According to r²SCAN+rVV10, Na2HfBr6 [P-31m] has a mn* parallel to the (001) plane of 2.8 m0 and an electron effective mass along c of 10 m0.
At the DFT (r2SCAN) level, trigonal Ba4LaTiNb3O15 [#156] shows a mn* parallel to the (001) plane of 1.7 m0.
At the r²SCAN+U level, In2CrVO6 [R3] shows a mn* parallel to the (001) plane of 1.2 m0 and an electron effective mass along c of 2.4 m0.
According to DFT (r2SCAN), monoclinic PtSO4 [#15] has a b-axis electron effective mass of 2.3 m0, an effective electron mass at 19° to the a direction of 3.2 m0 and an electron effective mass at 19° from the normal to the ab plane of 7.0 m0.
At the r²SCAN+U level, monoclinic NaBaCr2F9 [#14] shows an effective electron mass at 9° to the a direction of 8.2 m0 and an electron effective mass at 9° from the normal to the ab plane of 35 m0.
At the r²SCAN+U+rVV10 level, monoclinic RbMgVCl6 [#5] shows an electron effective mass at 2° from the normal to the bc plane of 6.6 m0 and a b-axis electron effective mass of 9.7 m0.
According to DFT (r2SCAN), monoclinic RbPbVO5 [#15] has an electron effective mass along c of 0.54 m0, a b-axis electron effective mass of 1.1 m0 and a me* (⊥ bc) of 2.9 m0.
At the DFT (r2SCAN) level, orthorhombic La2NCl2F [#72] shows an electron effective mass along a of 0.63 m0, an electron effective mass along c of 0.63 m0 and a b-axis electron effective mass of 1.1 m0.
According to DFT (r2SCAN), Li3PuS4 [P2/c] has an electron effective mass at 6° from the normal to the ab plane of 3.1 m0, a b-axis electron effective mass of 16 m0 and an effective electron mass at 6° to the a direction of 21 m0.
At the DFT (r2SCAN) level, monoclinic LaC2BrO6 [#15] shows an electron effective mass at 15° from the normal to the ab plane of 3.4 m0, an effective electron mass at 15° to the a direction of 24 m0 and a b-axis electron effective mass of 30 m0.
According to r²SCAN+U, triclinic MgNi4CoO8 [#2] has an electron effective mass along a direction 3° from [01−1] of 0.75 m0, an electron effective mass along a direction 20° from [111] of 0.99 m0 and an effective electron mass at 20° to the a direction of 1.0 m0.
According to r²SCAN+rVV10, hexagonal CsLaTe2 [#194] has a mn* parallel to the (001) plane of 0.58 m0 and an electron effective mass along c of 0.61 m0.
At the r²SCAN+rVV10 level, monoclinic C4H8Cl2NpO3 [#15] shows an electron effective mass along c of 4.3 m0.
At the r²SCAN+rVV10 level, monoclinic Na2TlOsBr8 [#10] shows a b-axis electron effective mass of 0.50 m0, a me* along [10−1] of 0.57 m0 and an electron effective mass along a direction 9° from [101] of 31 m0.
At the r²SCAN+U+rVV10 level, monoclinic Rb2WBr4Cl2 [#12] shows an effective mass of electrons at an angle of 2° to the crystallographic c axis of 2.2 m0, an electron effective mass at 2° from the normal to the bc plane of 6.9 m0 and a b-axis electron effective mass of 19 m0.
At the DFT (r2SCAN) level, rhombohedral Pb4SnF10 [#166] shows a mn* parallel to the (001) plane of 0.75 m0 and an electron effective mass along c of 0.77 m0.